{"formula": "amorphous InGaZnO₄ with a low mass density of 5.53 g cm⁻³", "case": "Ga atom (bonded to 4 O; 2.82 Å from the defect) at an O vacancy holding one H (charge -1; as H on metal; the missing O was bonded to 1 In, 1 Ga and 1 Zn; nearest metals Zn at 1.8 Å, In at 2.4 Å, Ga at 2.8 Å, In at 2.9 Å and Zn at 3.0 Å)", "xc": "LAK on r²SCAN geometries", "remark": "such values missed their lab check; a learned potential made the glass; metals trap two of the electrons, and in HSE06 such forms are almost never as stable as charge +1; includes a lasting rearrangement of the glass", "⁷¹Ga QCC (C_Q) [MHz]": 24.5}